Q: What does r²SCAN give for orthorhombic CaZr2IrO8 (Cmmm)?
A: The mean Bader charge on calcium atoms is 1.61 e, the mean Bader charge on zirconium atoms is 2.67 e, the mean Bader charge on iridium atoms is 2.36 e and the mean Bader charge on oxygen atoms is -1.16 e.